Calculated properties

1. F diffusion into the Ni/Si-terminated NiSi(111) surface, axes b < a < c, 1.3 F atoms/nm², from its most stable site on the surface to that up to 2.15 Å deep: rev-vdW-DF2 (remark: not checked against measurements; a whole plane shifted sideways, so it may depend on the slab's size; the saddle leads to a state with a displaced host atom) pre-exponential factor at 300 °C 5.3e+12 s⁻¹